Calculated properties

compound; system; theory; remark; result
amorphous SiO2 with 4.1 OH/nm²; "band of the antisymmetric N-C stretch of CH3 bonded to N (mixed with the skeletal bend at Si bonded to C, two N and O; rock of CH3 bonded to N; one mode per cell) at the reacting site after the step O-H* + SiMe2(NMe2)2 → O-SiMe(NMe2)2* + CH4, simulation cell of 1.5 nm²"; r2SCAN+rVV10; "one small patch, and a learned potential made the glass; the product may have lower forms"; "average interatomic distance in the bonds that stretch 1.453 Å; Cartesian force constant of the bonded pair projected onto the bond axis 20.9 eV/Å²; weight of the assigned motion in the band 43 %"
hydroxylated monoclinic HfO2(-111) with terminal and bridging OH densities of 2.3 and 2.3 nm⁻² respectively; band of the O-H stretch of hydrogen-bonded OH bonded to two Hf (one mode per cell) at the reacting site after the step OH* + EtSH → SEt* + H2O, simulation cell of 1.3 nm²; PBEsol; the product may have lower forms; average interatomic distance in the bonds that stretch 1.021 Å
Si(110)–Cl surface; band of the Si-Cl stretch of Cl bonded to Si (one mode per cell) at the reacting site before the step SiCl2(g) + Cl* → SiCl3* (at a surface Si atom), simulation cell of 1.3 nm²; r2SCAN+rVV10; -; "average interatomic distance in the bonds that stretch 2.047 Å; Cartesian force constant of the bonded pair projected onto the bond axis 15.4 eV/Å²"
pristine β-Si3N4(0001); "band of the C-H stretch of CH3 bonded to C (the highest in wavenumber of 3 such; one mode per cell) at the reacting site after the step Hf(NEtMe)4 → Hf(NEtMe)3* + NEtMe*, simulation cell of 1.5 nm²"; r2SCAN+rVV10; the product may have lower forms; "average interatomic distance in the bonds that stretch 1.090 Å; Cartesian force constant of the bonded pair projected onto the bond axis 31.2 eV/Å²"
clean Ru(0001) surface; "band of the C-C stretch of CH bonded to two C and Ru (the 2nd highest in wavenumber of 4 such; one mode per cell) at the reacting site after the step aniline → NHPh* + H* (aniline dissociates at a bond to H), simulation cell of 1.0 nm²"; PBEsol; the product may have lower forms; average interatomic distance in the bonds that stretch 1.448 Å
clean Ge(001)-2×1; band of the Si-Si stretch of SiH3 bonded to Si (one mode per cell) at the reacting site after the step Si2H6(g) → Si2H5* + H* (at neighbouring atoms of two dimers in one row (bare Ge and bare Ge)), 2.6 nm² cell; rev-vdW-DF2; the product may have lower forms; average interatomic distance in the bonds that stretch 2.347 Å
bare AlN(10-10); "band of the Al-O stretch of O bonded to Al and Mo (mixed with the Mo-O stretch of O bonded to Al and Mo; motion of the slab's own bonds; one mode per cell) at the reacting site after the step MoO2Cl2 → MoO2Cl* + Cl*, simulation cell of 0.9 nm²"; rev-vdW-DF2; the product may have lower forms; average interatomic distance in the bonds that stretch 1.772 Å
hydroxylated bixbyite In2O3(111) surface with 3.4 bridging OH/nm²; band of the O-H stretch of OH bonded to two In (3 modes per cell), simulation cell of 1.8 nm²; r2SCAN+rVV10; -; "average interatomic distance in the bonds that stretch 0.962 Å; Cartesian force constant of the bonded pair projected onto the bond axis 50.1 eV/Å²"
4H-SiC(0001), with one OH on each top Si atom; band of the symmetric C-H stretch of CH3 bonded to Si (3 modes per cell) at the reacting site after the step O-H* + SiMe3(NMe2) → O-SiMe3* + HNMe2, 1.0 nm² cell; r2SCAN+rVV10; "an idealized termination; the product may have lower forms"; "average interatomic distance in the bonds that stretch 1.094 Å; Cartesian force constant of the bonded pair projected onto the bond axis 30.0 eV/Å²"
(-111) facet of monoclinic ZrO2 hydroxylated to 4.5 bridging OH sites per nm²; band of the O-H stretch of OH bonded to Hf and Zr (one mode per cell) at the reacting site after the step O-H* + HfCl4 → O-HfCl3* + HCl, simulation cell of 1.3 nm²; rev-vdW-DF2; the product may have lower forms; average interatomic distance in the bonds that stretch 0.973 Å
clean GaN(0001)-2×2 with Ga adatoms; band of the O-H stretch of OH bonded to Ga (one mode per cell) at the reacting site after the step H2O(g) → OH* + H* (at an adatom and the nearest rest atom (bare Ga and bare Ga)), simulation cell of 1.0 nm²; rev-vdW-DF2; the product may have lower forms; average interatomic distance in the bonds that stretch 0.975 Å
surface-hydroxylated α-Al2O3(0001) with bridge-bonded OH at an areal density of 15.3 nm⁻²; "band of the O-H stretch of OH bonded to two Al (the higher in wavenumber of 2 such; 3 modes per cell) at the reacting site before the step O-H* + SiMe2(NMe2)2 → O-SiMe2(NMe2)* + HNMe2, simulation cell of 1.4 nm²"; rev-vdW-DF2; -; average interatomic distance in the bonds that stretch 0.968 Å